With RPBE//r2SCAN+rVV10, we obtain for the reaction Hf(OCH3)3* + F* + CH3OH(g) → Hf(OCH3)4* + HF(g) at a top Hf atom (originally bonded to 6 F; already out on the surface, 6.3 Å from its lattice site) on fluorinated (-111) facet of m-HfO2 carrying 18.3 F per square nanometre (restructured surface, 1.31 nm² supercell) (remark: not checked against measurements; includes a rearrangement of the surface; the surface has many rebuilt forms, and lower ones may exist; the surface is metastable, as it has a lower form) a reaction energy of the ligand's uptake of 0.76 eV.
With r2SCAN+rVV10, we obtain for the reaction Al* + F* + NH3(g) → Al(NH2)* + HF(g) at a top Al atom (originally bonded to 3 O and 3 F) on F-terminated α-Al2O3(0001) (15.3 F/nm²) (1.37 nm² slab cell) (remark: not checked against measurements) a reaction energy of the ligand's uptake of 0.81 eV.
With RPBE//r2SCAN+rVV10, we obtain for the reaction Sn* + F* + HI(g) → SnI* + HF(g) at a top Sn atom (originally bonded to 5 O and 1 F) on fluorinated rutile SnO2(110) (9.3 F/nm²) (1.29 nm² slab cell) (remark: not checked against measurements; sensitive to the slab's thickness) a reaction energy of the ligand's uptake of -0.22 eV.
Calculations on the reaction GaI* + F* + SiI4(g) → GaI2* + SiFI3(g) at the added Ga atom (originally bonded to 6 F) on GaF3(01-12) with one added GaF3 unit (2.01 nm² slab cell) with RPBE//r2SCAN+rVV10 (remark: not checked against measurements) yield a reaction energy of the ligand's uptake of -0.73 eV.
Calculations on the reaction Al(tfac)* + F* + Htfac(g) → Al(tfac)2* + HF(g) (tfac = trifluoroacetylacetonate) at the added Al atom (originally bonded to 5 F) on α-AlF3(01-12) + 1 AlF3 (1.92 nm² slab cell) with RPBE//r2SCAN+rVV10 (remark: not checked against measurements; a state may be metastable) yield a reaction energy of the ligand's uptake of 0.53 eV.
With ωB97M-V//r2SCAN+rVV10, we obtain for the reaction Sc(OCH3)2* + F* + CH3OH(g) → Sc(OCH3)3* + HF(g) at a top Sc atom (originally bonded to 6 F) on sixfold-coordinated site on ScF3(100) (1.62 nm² slab cell) (remark: not checked against measurements) a reaction energy of the ligand's uptake of 0.53 eV.
Calculations on the reaction Ni(acnac)* + Cl* + Hacnac(g) → Ni(acnac)2* + HCl(g) (acnac = 4-iminopent-2-en-2-olate) at a top Ni atom (originally bonded to 5 Cl) on (10-14) surface of NiCl2 (1.44 nm² slab cell) with r2SCAN+rVV10 (remark: not checked against measurements) yield a reaction energy of the ligand's uptake of 0.12 eV.
With rev-vdW-DF2//r2SCAN+rVV10, we obtain for the reaction Hf(OCH3)3* + F* + Si(CH3)3(OCH3)(g) → Hf(OCH3)4* + SiF(CH3)3(g) at a top Hf atom (originally bonded to 6 F) on (-111) surface of HfF4 (1.78 nm² slab cell) (remark: not checked against measurements; a state may be metastable) a reaction energy of the ligand's uptake of -0.06 eV.